Simulation summary

| Compound | Space group | Case | Method | Remark | Theoretical band gap [eV] | measured |
|---|---|---|---|---|---|---|
| zinc-blende GaAs | F-43m | - | HSE06 | - | 1.40 | band gap 1.42 eV (zincblende, 298 K) |
| cubic PbTiO3 | Pm-3m | - | PBE0 | - | 3.41 | - |
| Mo2SSe3 | P-3m1 | - | GFN1-xTB (tight binding) | doubtful: it relaxed to a cell whose proportions differ from the given one's by over 8% | 0.31 | - |
| ordered Sn0.5Si0.5C | P63mc | (0001) in-plane biaxial strain of -0.8% | HSE06@PBE | - | 1.89 | - |